Q: What does r²SCAN give for ordered HfSn₀.₅Si₀.₅O₄ (Imm2)?
A: The formation energy is -3.0 eV/atom.

Q: What does OFR2 give for Ru3Co2Al5 (R-3m) (at 12 GPa)?
A: The average volume per atom is 12 Å³/atom.

Q: What does GGA-PBEsol give for Fe₂AlGe (Fmm2) (ferromagnetic (010) sheets with alternating magnetization)?
A: The average volume per atom is 11 Å³/atom.

Task: estimate the r²SCAN result for CrSn2O6 (P42/mnm).
Answer: largest local magnetic moment (spin contribution) 2.084 Bohr magnetons and median of the optical transition energies 4.840 eV